Computed values

DFT-LDA gives AsBi4P (space group Cm, #8) (remark: doubtful: the cell and its end members may not have kept one structure) a formation energy referenced to the Cm phases of AsP5 and AsBi5 of 50.54 meV/atom.
DFT-LDA predicts that BeCu2GeS4 (space group I-42m, #121) has a CBM effective mass of 0.39 m_0.
MACE-MPA-0 (machine-learned potential) gives Mg3Hg4S5Se2 (space group R3m) a volume of 26.6 Å³/atom.
r²SCAN gives BaCa2SSe2 (space group Imm2, #44) a highest Gamma-point phonon wavenumber of the calculated cell of 235.4 1/cm.